Computed values

With harmonic transition-state theory on rev-vdW-DF2, we obtain for the reaction CH2C(CH)NCCHN* → CH2C(C)NCCHN* + H* on Co/Si-terminated CoSi2(110) (remark: this method missed its lab check on barriers) a log10 of the forward rate constant in s⁻¹ (200 °C) of -0.7, a log10 of the forward rate constant in s⁻¹ (300 °C) of 1.9, a log10 of the forward rate constant in s⁻¹ (400 °C) of 3.7 and a log10 of the backward rate constant in s⁻¹ (300 °C, per site at unit coverages) of 8.6. Calculations on the band of the O-H stretch of hydrogen-bonded OH bonded to Si (the lower in wavenumber of 2 such; one mode per cell) at the reacting site before the step Sn-O-H* + HfCl4 → Sn-O-HfCl3* + HCl (earlier: SnCl4 binds at O-H and loses Cl as HCl, then H2O replaces the grafted group's Cl with OH, releasing HCl (three times)) on α-cristobalite SiO₂(101) surface with 4.9 single silanol groups per nm² (slab model with a cell area of 1.6 nm²) with r²SCAN+rVV10 yield a mean length of the stretching bonds of 0.982 Å, a Cartesian force constant between the bond's two atoms (along the bond) of 39.7 eV/Å² and a hydrogen-bond length from H to O of 1.77 Å. Calculations on an O atom (bonded to 2 In, 1 Ga and 1 Zn; 3.51 Å from the defect) at interstitial H (charge +1; as a hydroxyl; nearest metals Ga at 2.4 Å, Ga at 2.5 Å, Ga at 2.6 Å, In at 2.8 Å and Zn at 2.8 Å) in a-In–Ga–Zn–O with cation ratio In:Ga:Zn = 2:3:1 with r2SCAN (remark: not checked against measurements; a learned potential made the glass; without the cell's charged background, about 0.2 eV higher per unit of positive charge; with the core hole its sign may differ) yield an initial-state O 1s binding-energy shift (relative to its element's mean in the defect-free film) of -0.10 eV and an initial-state O 1s binding-energy shift (relative to the same atom without the defect) of 0.05 eV. Calculations on Sc(Si)–Be(Si) in 4H-CSi (4H polytype, charge 0, spin 1/2, on the quasi-cubic site of Si and the quasi-cubic site of Si, about C1 symmetry, nucleus: C with 4 Si at 1.88 to 1.89 Å, 2.88 Å from the atom with the most spin) with PBEsol on HSE06 geometries yield an isotropic ¹³C hyperfine coupling a of 9.64 MHz, an axial ¹³C hyperfine coupling b (A∥ = a + 2b) of 3.75 MHz and a net spin on the atom (in its Voronoi cell) of 0.035 electrons. With ωB97M-V with measured sublimation enthalpies, we obtain for the reaction Ru(dmbd)(CO)3(g) + 3 CH3OH(g) → Ru(s) + dmbd(g) + 6 HCHO(g) (dmbd: 2,3-dimethylbutadiene) (remark: this method missed its lab check) a reaction enthalpy at 298 K of 4.31 eV. Calculations on Liᵢ–Sn(Hf) in monoclinic HfO₂ [P2₁/c] (most stable geometry for each charge state) with r2SCAN (remark: not checked against measurements) yield a relaxation volume (charge +1, Fermi level at the valence band top) of 3.6 Å³, a relaxation volume (charge +1, Fermi level at the conduction band bottom) of 4.5 Å³, a slope of the formation energy with tensile biaxial strain in the (001) plane (charge +1, Fermi level at the valence band top) of -2 meV/% and a slope of the formation energy with tensile strain under uniaxial stress along [100] (charge +1, Fermi level at the valence band top) of -6 meV/%. Calculations on the band of the N-H stretch of weakly hydrogen-bonded NH bonded to three Ga (one mode per cell) at the reacting site before the step N-H* + SiMe3(NMe2) → N-SiMe3* + HNMe2 on GaN(10-10) fully covered with Ga–NH₂ and N–H groups (one adsorbate per top-layer Ga or N) (slab model with a cell area of 1.0 nm²) with rev-vdW-DF2 yield a mean length of the stretching bonds of 1.037 Å. With ωB97M-V/SMD//B3LYP-D4, we obtain for water-induced Ga–N bond scission in aqueous GaF₂(H₂O)-NHGa(OH)₂(H₂O) (a molecular model of GaN) (hydrolytic cleavage in neat water with 3 additional explicit waters) (remark: this method missed its lab check; includes the metal's uptake of water; the metal may hold too few waters; forms with a further bridge, which can be much lower, were left out) a Gibbs energy of the reactant complex relative to the separated reactants (25 °C) of -8.2 kJ/mol, a Gibbs energy of the transition state relative to the separated reactants (Ga-N breaks, 25 °C) of 48.3 kJ/mol and a Gibbs energy of the product complex relative to the separated reactants (25 °C) of -19.9 kJ/mol.